{"compound": "Ag9In2Bi", "space_group": "P4/mmm", "system": "neutral In self-interstitial (In(i)), 24-atom cell", "method": "mBEEF", "density of states N(E) averaged over approximately EF ± 0.4 eV [states/eV per atom]": 0.265}
{"compound": "Ti3W2Zn", "space_group": "P4/mmm", "method": "r²SCAN", "lattice constant a [Å]": 3.200, "c-axis lattice parameter [Å]": 9.280, "ρ [g cm⁻³]": 10.08, "⟨dNN⟩ [Å]": 2.714, "shortest interatomic contact [Å]": 2.687}
{"compound": "Mg2FeTaO6", "space_group": "R3", "method": "SevenNet-0 (machine-learned potential)", "remark": "not the ground state", "B0 [GPa]": 154}
{"compound": "La6IrCoPt2", "space_group": "R3", "system": "neutral Pt interstitial, 30-atom cell, from the pure elements", "method": "r²SCAN", "formation energy E_f [eV]": -2.02}